According to DFT-r2SCAN, N_i in elemental rhodium (Fm-3m, cubic) (most favorable position, N 6-fold coordinated by Rh) has a vibrational energy ħω of N in the fixed host (lowest of three modes) of 59 meV, a vibrational energy ħω of N in the fixed host (middle of three modes) of 59 meV and a vibrational energy ħω of N in the fixed host (highest of three modes) of 59 meV.